Computed values

## HgReO3 (space group Pmmm)
r²SCAN+rVV10 results
E_form: -1.25 eV per atom